| formula | space group | system | theory | remark | result |
|---|---|---|---|---|---|
| amorphous InGaZnO$_4$ surface at a coverage of 6.9 OH per nm² | - | adsorbed product of the step O-Mg(C5H5)* + H2O → O-Mg(OH)* + CpH (earlier: MgCp2 binds at O-H and loses Cp as CpH), coverage 0.86 per nm² | r2SCAN on r2SCAN+rVV10 geometries | one small patch, and a learned potential made the glass; the surface is metastable, as it has a lower form; the product may have lower forms | adsorbate-induced VL shift vs. the surface before adsorption -0.22 eV |
| an isolated pair of neutral Li and Ir atoms | - | lowest electronic state found, spin-unrestricted | scalar-relativistic r2SCAN | - | twice the total spin projection (2S_z) at 0.9 Å 0.00; twice the total spin projection (2S_z) at 1 Å 0.00; twice the total spin projection (2S_z) at 1.1 Å 0.00; twice the total spin projection (2S_z) at 1.2 Å 0.00; twice the total spin projection (2S_z) at 1.3 Å 2; twice the total spin projection (2S_z) at 1.4 Å 2 |
| a-Al$_2$O$_3$ with a surface OH coverage of 7.2 per nm² | - | reaction O-H* + MoCl5 → O-MoCl4* + HCl at a full inhibitor layer of acetylacetone (enol) (bound by Hacac + OH* → C5H7O2* + H2O; 3.6 per nm²), less one molecule per cell,, 1.11 nm² cell, gas at 10 Pa | transition-state theory on optB88-vdW//r2SCAN+rVV10 | not checked against measurements; a product has no bond to the surface, and might desorb; a surface atom is drawn up, over an unknown barrier; from a constrained structure, not a true saddle; one patch of a glass that a learned potential made; the slab has a lower form; the top may be a constrained point on the way into the layer; with estimated vibrations | log10 of the back-reaction rate constant in s⁻¹ at 400 °C 0.4 |
| free-standing (100) slab of cubic (Fm-3m) HfO$_2$ with 4 cation layers | - | bare | r2SCAN+rVV10 | not checked against measurements; the film left that phase as it relaxed, and what it became depends on the search | slab energy in excess of the bulk crystal divided by the total area of both surfaces 1.486 J/m^2; relative energy ΔE referenced to monoclinic P21/c bulk 792.0 meV per cation; vacuum-level difference ΔE$_{vac}$ between the two sides (absolute value) 0.00 eV |
| reaction Nb(Cp)* → Nb* + (Cp)* on Si-terminated NbSi2(10-12) | - | - | rev-vdW-DF2 | this method puts whole depositions too far uphill; the surface itself rearranges | reaction energy E$_{rxn}$, non-interacting separate adsorbates 2.12 eV |
| amorphous In$_2$O$_3$ (a-In$_2$O$_3$) | - | O atom (of those within 4 Å) whose 1s level changes most at an O vacancy (charge 0) | LAK with a full core hole on r2SCAN geometries | such values missed their lab check; a learned potential made the glass; most sites may ionize in a larger cell; some sites aren't minima in HSE06; some sites include a lasting rearrangement of the glass | defect-induced shift of the O K-edge XANES centroid for the same atom (mean of 12 sites) 0.00 eV; O K-edge absorption centroid shift relative to the same atom without the defect, minimum over 12 sites -0.37 eV; O K-edge XANES centroid shift vs. the same atom without the defect (max of 12 sites) 0.48 eV; 1σ spread in the O K-edge centroid shift across 12 sites 0.23 eV; shift of the centroid of the O K-edge absorption (relative to the same atom without the defect, mean over the 5 sites where it's bonded to 3 In) -0.04 eV; shift of the centroid of the O K-edge absorption (relative to the same atom without the defect, mean over the 7 sites where it's bonded to 4 In) 0.03 eV |
| surface reaction SiHN(C(CH$_3$)(NCH$_3$))(CH$_3$)(ads) → Me-amd(ads) + SiH(ads) on CoSi$_2$(111) (Si termination) | - | Me-amd: N,N'-dimethylacetamidinate | rev-vdW-DF2 | - | transition-state N–Si bond length for the bond being broken 2.60 Å; magnitude of the imaginary frequency at the transition state in the rigid-slab approximation 162 1/cm; net Bader charge of the adsorbate at the transition state -0.46 e; ΔZPE‡ (forward) -0.05 eV |
| wurtzite AlN | P63mc | B on Al's site, charge +1, spin 1/2, about Cs symmetry, nucleus: Al with 4 N at 1.87 to 1.90 Å, 1.9 Å from the atom with the most spin | r2SCAN on HSE06 geometries | the isotropic part lacks core polarization | ²⁷Al isotropic hyperfine coupling constant -25.7 MHz; axial part b of the aluminum-27 hyperfine interaction (A∥ = A$_{iso}$ + 2b) 1.17 MHz |
| transfer of a 1,3-cyclohexadiene ligand from adsorbed Ru(C$_6$H$_6$)(chd) to the Ru(10-15) surface to leave adsorbed Ru(C$_6$H$_6$) | - | chd: 1,3-cyclohexadiene | r2SCAN+rVV10//rev-vdW-DF2 | this method puts whole depositions too far uphill | reaction energy E$_{rxn}$, non-interacting separate adsorbates -2.17 eV |
| reaction producing InBr(OH)$_2$(H$_2$O) plus In(OH)$_3$(H$_2$O) from In(OH)$_2$(OIn(OH)$_2$(H$_2$O))(H$_2$O) and HBr in aqueous medium | - | undissociated molecules at 1 mol/L in pure water, no explicit solvent | DLPNO-CCSD(T)/CBS//B3LYP-D4 plus ωB97M-V/SMD solvation | checked against only a few measurements | ΔG$_{rxn}$ at 25 °C -73.2 kJ/mol |
| methylated amorphous SiO$_2$ with 2.8 Si-CH$_3$/nm² and 1.4 OH/nm² (model of SiOCH) | - | reaction [CHO2]* + Ru(EtCp)2 → EtCp* + [CHO2]Ru(EtCp) (Ru(EtCp)2 = bis(ethylcyclopentadienyl)ruthenium) at a full inhibitor layer of HCOOH (bound by HCOOH + OH* → CHO2* + H2O; 1.4 per nm²), less one molecule per cell,, 1.45 nm² cell, gas at 10 Pa | transition-state theory on rev-vdW-DF2//r2SCAN+rVV10 | not checked against measurements; from a constrained structure, not a true saddle; one patch of a glass that a learned potential made; the slab may have a lower form; with estimated vibrations | log10 of the rate constant from the adsorbed state in s⁻¹ at 250 °C -18.6 |
| dissociation of adsorbed CH$_3$CH(CH$_2$)NCHCHNCH(CH$_3$)CH$_3$ into adsorbed CH$_3$CH(CH$_3$)NCHCHNC(CH$_2$)CH$_3$ and an adsorbed H atom on Ni-terminated δ-Ni$_2$Si(100) (axes b < a < c) | - | - | r2SCAN+rVV10//rev-vdW-DF2 | the same calculation in rev-vdW-DF2 missed its lab check | E$_a$ from the adsorbed reactant 0.56 eV |
| free pair of neutral selenium and bismuth atoms | - | lowest electronic state found | scalar-relativistic r2SCAN | - | HOMO eigenvalue at an interatomic distance of 1.4 Å -2.90 eV; HOMO eigenvalue at an interatomic distance of 1.5 Å -3.04 eV; HOMO eigenvalue at an interatomic distance of 1.6 Å -3.18 eV; HOMO eigenvalue at an interatomic distance of 1.8 Å -3.52 eV; HOMO eigenvalue at an interatomic distance of 2 Å -3.88 eV; HOMO eigenvalue at an interatomic distance of 2.2 Å -4.25 eV |
| cyclo[CH$_2$CH$_2$CH$_2$CH$_2$CH$_2$CH$_2$CH$_2$CH$_2$](ads) on Ir(111) | - | - | optB88-vdW//rev-vdW-DF2 | the same calculation in rev-vdW-DF2 missed its lab check on binding energies | ΔG of adsorption at 200 °C and a pressure of 10 Pa, harmonic adsorbate model 0.26 eV; ΔG of adsorption at 300 °C and a pressure of 10 Pa, harmonic adsorbate model 0.52 eV; ΔG of adsorption at 400 °C and a pressure of 10 Pa, harmonic adsorbate model 0.77 eV |
| Si(100)-(2×1), with one OH and one H on each dimer, and every OH on the same side of the row | - | etch step (*Si)2(*SiH)Si(OH) + H2O(g) → (*Si)(*SiH)Si(OH)2 + *SiH (H2O breaking the Si-Si back bond), 1.18 nm² cell | ωB97M-V//r2SCAN+rVV10 with a CCSD(T) cluster correction | not checked against measurements | adsorption energy E$_{ads}$ prior to reaction, with negative values for exothermic adsorption -0.62 eV; reaction energy from the separated reactants to the product -0.53 eV |
| β-phase Si$_3$N$_4$(0001) covered by 6.0 OH and 6.0 NH per nm² | - | reaction N-H* + Hf(NO3)4 → N-Hf(NO3)3* + HNO3, 1.50 nm² cell, gas at 10 Pa | transition-state theory on HSE06-D3(BJ)//r2SCAN+rVV10 | r2SCAN+rVV10 missed its lab check on sticking probabilities; includes a surface proton's move; other bonds change too; the slab has a lower form; with estimated vibrations | log10(net TOF / s⁻¹) at 150 °C, without competing reactions -15.8; log10(net TOF / s⁻¹) at 250 °C, without competing reactions -10.8; log10(net TOF / s⁻¹) at 350 °C, without competing reactions -9.3; log10(net TOF / s⁻¹) at 450 °C, without competing reactions -8.5 |
| vacuum-separated Hf$_{0.5}$Zr$_{0.5}$O$_2$ (101) slab containing 6 cation planes and constructed from the tetragonal structure (space group P42/nmc) | - | indexed on a 3.6 × 3.6 × 5.2 Å cell, Hf and Zr in alternate planes, bare, doped with 1 Ti for Hf per 45 Å² cell, dopants in the second cation layer | LDA on r2SCAN+rVV10 geometries | not checked against measurements | solution energy with chemical potentials set by rutile TiO$_2$ and m-HfO$_2$ 0.071 eV per Ti; E$_{vac}$ offset change vs. undoped film (dopant-side face − far face) 0.05 eV |
| CH$_3$C(CH$_3$)O + O → CH$_3$C(CH$_2$)O + OH reaction with all species adsorbed on Cu(111) | - | - | rev-vdW-DF2 | this method missed its lab check; a lower minimum lies just before the saddle | transition-state energy relative to the separately adsorbed reactants 0.10 eV |
| bare Cu(111) versus amorphous HfO2 with 6.7 OH per nm² | - | initial uptake of dichlorobis(cyclopentadienyl)hafnium after the inhibitor butanethiol (100 Pa; a layer with a one-molecule gap in each cell wherever it stays), precursor at 10 Pa | transition-state theory on optB88-vdW//r2SCAN+rVV10 (no better than guessing on published processes) | r2SCAN+rVV10 missed its lab check on sticking probabilities; first steps on ideal surfaces, not a film's selectivity; one patch of a glass that a learned potential made; the limits are for a further step that takes 1 s or no time; this approach missed its lab check on selectivity; uptake on Cu(111) is rough; uptake on HfO2 is rough | log10 uptake-rate ratio, Cu(111) over HfO$_2$, at 150 °C (lower bound) -26.7; log10 uptake-rate ratio, Cu(111) over HfO$_2$, at 250 °C (lower bound) -24.9; upper limit of log10(R_Cu(111)/R_HfO$_2$) for uptake at 150 °C -23.1; upper limit of log10(R_Cu(111)/R_HfO$_2$) for uptake at 250 °C -19.7 |
| hcp Re | P63/mmc | r2SCAN structure | r2SCAN with spin–orbit coupling + Boltzmann transport with a constant mean free path | not checked against measurements; the lattice has imaginary phonons at 295 K in one or more functionals | transverse orbital magnetoresistance Δρ/ρ at Bλ = 100 T nm (averaged over three axes) 1.2 %; transverse orbital magnetoresistance Δρ/ρ at Bλ = 1000 T nm (averaged over three axes) 30 %; longitudinal orbital MR ratio [ρ(B) − ρ(0)]/ρ(0) at Bℓ = 100 T nm, three-axis mean 0.28 %; longitudinal orbital MR ratio [ρ(B) − ρ(0)]/ρ(0) at Bℓ = 1000 T nm, three-axis mean 7.1 % |
| 4H-SiC | P63mc | interstitial O, 4H polytype, charge +1, spin 1/2, about Cs symmetry, nucleus: Si with 4 C at 1.81 to 1.87 Å, 1.81 Å from the atom with the most spin, mean of 2 alike | r2SCAN on HSE06 geometries | the isotropic part lacks core polarization | ²⁹Si isotropic hf coupling (A$_{xx}$ + A$_{yy}$ + A$_{zz}$)/3 35.4 MHz; axial spin-dipolar term b of the ²⁹Si A-tensor (A∥ = a$_{iso}$ + 2b) 1.51 MHz |
| gaseous Al(C2H5)F2 | - | - | PBE0-D3(BJ) | - | Al-C coordination bond length, from central Al to ligand C 1.935 Å; Al-F coordination bond length, from central Al to ligand F 1.645 Å; IAO charge on the central Al 1.55 e; atoms-in-molecules (AIM) charge of the central Al 2.44 e |
| gaseous Ti(OEt)3⁻ | - | singlet, anion of: triethoxotitanium | ωB97X-D3(BJ) | - | Hirshfeld charge on Ti 0.11 e; least positive Hirshfeld charge on one ethoxo ligand -0.38 e; most positive Hirshfeld charge on one ethoxo ligand -0.36 e |
| gallium dangling bond back-bonded to three nitrogen atoms near the interface of SiO$_2$ on polar GaN faces | - | 0.7 Å into the GaN from interface 1, the Ga face, (0001), of GaN against SiO2, total charge 0, reaction: Ga-H + H′2 → Ga-H′ + HH′ | r2SCAN meta-GGA | one path at one site in one model; an end point may not be fully relaxed; the path dips below its end; not checked against measurements | ΔE of the final state (reference: passivated site alone at q = 0 and free H$_2$) 0.06 eV |
| anatase TiO2 with 1 B for Ti and 1 Ta for Ti in 8 formula units | - | lowest arrangement found, stress-free, space group P1, the ideal anatase cell's axes a ≤ b | PBEsol on r2SCAN+rVV10 geometries | not checked against measurements | mean Ta Born charge Z* parallel to a 6.69 e; mean Born effective charge Z*$_{bb}$ of Ta 8.26 e; Born effective charge along c averaged over all Ta ions 6.81 e; mean O Born charge Z* parallel to a -2.79 e; mean Born effective charge Z*$_{bb}$ of O -2.98 e; Born effective charge along c averaged over all O ions -2.62 e |
| Ti-alloyed polar Pca2₁ HfO$_2$ with Ti on 6.25% of cation sites | - | (111) film at 0% biaxial strain, one quasi-random Hf30Ti2O64 cell, uniform polarization reversal with the polar and spacer layers swapping roles | DFT-LDA | the same calculation in r2SCAN+rVV10 missed its lab check; real films switch at far lower fields | intrinsic coercive field from the maximum slope of the switching path, forward 14.6 MV/cm; intrinsic coercive field for backward switching, from the steepest slope of the energy path 14.6 MV/cm |
| HfCp2Me2 adsorbed on amorphous Si2N2O with 1.7 NH2, 3.4 OH and 3.4 NH per nm² | - | coverage 0.85 per nm², intact | RPBE-D3//r2SCAN+rVV10 | not checked against measurements; one small patch, and a learned potential made the glass; the surface is metastable, as it has a lower form | adsorption energy, defined as E(adsorbate/surface) − E(surface) − E(free adsorbate) -0.89 eV |
| clean (110) surface of tungsten | - | reaction Si2Cl6 → Si2Cl5* + Cl*, 1.13 nm² cell | optB88-vdW//r2SCAN+rVV10 | r2SCAN+rVV10 missed its lab check on barriers | TS energy relative to separated reactants -0.50 eV |
| gaseous CdI2 | - | name: cadmium diiodide | r2SCAN-D4//ωB97X-D3(BJ) | not checked against measurements; probably a little low, as the bonds to iodine come out too short | vertical electron affinity (VEA) 0.73 eV; vertical detachment energy of the anion 2.50 eV |
| formation of the RuO⁺/Cl⁻ ion pair in electron collisions with free RuOCl molecules | - | - | B2GP-PLYP-D3(BJ)//ωB97X-D3(BJ) | not checked against measurements; a ground state's spin is unsure | thermodynamic energy threshold E$_{thr}$ at 0 K 8.52 eV |
| AB-type thermal ALD process (A = Rh(acac)3, B = Si$_3$H$_8$) for RhSi on Si-terminated MnP-type RhSi(011) (lattice constants b < a < c) | - | doses: 10 Pa for 2 s then 100 Pa for 10 s, with 5 s purges, acac: acetylacetonate | a mean-field microkinetic model on RPBE//rev-vdW-DF2 (worse than guessing on published processes) | this model missed its lab check; growth from the precursor alone may be false; the model has no sink for the precursor's carbon, so any that stays limits growth; no growth of RhSi; that may be false, as this functional puts deposition too far uphill | net GPC (Rh, 100 °C) 0.00 atoms/nm²; net GPC (Si, 100 °C) 0.00 atoms/nm²; net GPC (Rh, 400 °C) 0.00 atoms/nm²; net GPC (Si, 400 °C) 0.00 atoms/nm² |